Within transition-state theory on r2SCAN+rVV10, the reaction O-H* + (O)2SiCl2* → (O)3SiCl* + HCl (later ligand exchange; following O-H* + SiCl4 → O-SiCl3* + HCl and then O-H* + O-SiCl3* → (O)2SiCl2* + HCl; the grafted Si is bonded to two O of the surface) on hydroxylated α-Al2O3(0001), with 15.3 bridging OH per nm² (1.37 nm² cell) (remark: this method missed its lab check on barriers; the products lie above the transition state) is found to have a log₁₀(k/s⁻¹) for barrier crossing at 100 °C of 7.2, a log₁₀(k/s⁻¹) for barrier crossing at 200 °C of 8.4, a log₁₀(k/s⁻¹) for barrier crossing at 300 °C of 9.1 and a log₁₀(k/s⁻¹) for barrier crossing at 400 °C of 9.6. Within transition-state theory on HSE06-D3(BJ)//r2SCAN+rVV10 with a CCSD(T) cluster correction, the reaction O-H* + InMe3 → O-InMe2* + CH4 (first ligand exchange) on 4H-polytype SiC(0001) carrying one OH on every surface Si atom (0.98 nm² cell) (remark: r2SCAN+rVV10 missed its lab check on barriers; on the hexagonally stacked one of this polytype's two terraces) is found to have a log10 of the rate constant (s⁻¹) for reaction from the adsorbed state at 300 °C of 7.2 and a log10 of the rate constant (s⁻¹) for reaction from the adsorbed state at 400 °C of 8.0. Within transition-state theory on r2SCAN+rVV10, the reaction O-H* + O-B(OH)2* → (O)2B(OH)* + H2O (condensation; following O-H* + BCl3 → O-BCl2* + HCl and then O-BCl2* + H2O → O-BCl(OH)* + HCl and then O-BCl(OH)* + H2O → O-B(OH)2* + HCl; the grafted B is bonded to one O of the surface) on a-SiO2 with 4.1 OH/nm² (1.45 nm² cell) (remark: not checked against measurements; one patch of a glass that a learned potential made) is found to have a log10 of the rate constant in s⁻¹ at 100 °C of 3.4, a log10 of the rate constant in s⁻¹ at 200 °C of 5.3, a log10 of the rate constant in s⁻¹ at 300 °C of 6.4 and a log10 of the rate constant in s⁻¹ at 400 °C of 7.3. Within transition-state theory on rev-vdW-DF2//r2SCAN+rVV10, the reaction N-H* + Al(OiPr)3 → N-Al(OiPr)2* + iPrOH (first ligand exchange) on β-Si3N4(0001) with NH2 at 6.0 × 10¹⁴ cm⁻² and NH at 6.0 × 10¹⁴ cm⁻² (1.50 nm² cell) (remark: r2SCAN+rVV10 missed its lab check on barriers; the products lie above the transition state) is found to have a log10 of the rate constant (s⁻¹) for reaction from the adsorbed state at 100 °C of -0.3, a log10 of the rate constant (s⁻¹) for reaction from the adsorbed state at 200 °C of 2.6, a log10 of the rate constant (s⁻¹) for reaction from the adsorbed state at 300 °C of 4.4 and a log10 of the rate constant (s⁻¹) for reaction from the adsorbed state at 400 °C of 5.7. The reaction Si(SiH3)4(g) → Si(SiH3)3* + SiH3* (dissociative adsorption) at two bonded surface atoms (bare Ge and bare Ge) on hydrogen-passivated germanium (110) surface outside the reaction site (1.36 nm² cell) was studied in transition-state theory on r2SCAN+rVV10 (remark: this method missed its lab check on barriers), where its log10 of the rate constant in s⁻¹ from the adsorbed state at 300 °C equals 4.6, its log10 of the rate constant in s⁻¹ from the adsorbed state at 400 °C equals 5.8 and its log10 of the rate constant in s⁻¹ from the adsorbed state at 500 °C equals 6.7. The reaction Si-H* + InCl3 → Si-InCl2* + HCl (ligand exchange on a hydrogen-ended surface) on Si(100)-(2×1):H (one H per dimer atom) (1.18 nm² cell) was studied in transition-state theory on r2SCAN+rVV10 (remark: not checked against measurements; a higher saddle may lie on the way; other bonds change too), where its log10 of the rate constant (s⁻¹) for reaction from the adsorbed state at 300 °C equals 4.3 and its log10 of the rate constant (s⁻¹) for reaction from the adsorbed state at 400 °C equals 5.6. The reaction O-H* + ZrCl4 → O-ZrCl3* + HCl (first ligand exchange) on hydroxylated monoclinic HfO2(-111) surface with terminal and bridging OH densities of 2.3 and 2.3 nm⁻², respectively (1.31 nm² cell) was studied in transition-state theory on r2SCAN+rVV10 (remark: this method missed its lab check on barriers; a lower path may exist; other bonds change too; the products lie above the transition state), where its log10 of the rate constant in s⁻¹ from the adsorbed state at 100 °C equals -1.2, its log10 of the rate constant in s⁻¹ from the adsorbed state at 200 °C equals 1.8, its log10 of the rate constant in s⁻¹ from the adsorbed state at 300 °C equals 3.7 and its log10 of the rate constant in s⁻¹ from the adsorbed state at 400 °C equals 5.1.